DFT results

Q: What does PBE0 give for GeSiO4 (I-4)?
A: The DFT-PBE0 energy gap Eg is 7.57 eV.

Task: estimate the PBE0 result for Na9O18RhSi6 (R3c, no. 161).
Answer: DFT-PBE0 energy gap Eg 5.25 eV

Q: What does PBE0 give for Hf7SiO16 (F-43m)?
A: The DFT-PBE0 energy gap Eg is 6.72 eV.

Task: estimate the PBE0 result for Cs2F9Ge3Tl (P1, no. 1).
Answer: DFT-PBE0 energy gap Eg 5.84 eV

Q: What does PBE0 give for cubic spinel zinc orthosilicate?
A: The DFT-PBE0 energy gap Eg is 5.32 eV.
Experiment gives Zn2SiO4 (willemite, R-3) a band gap of 5.4 eV.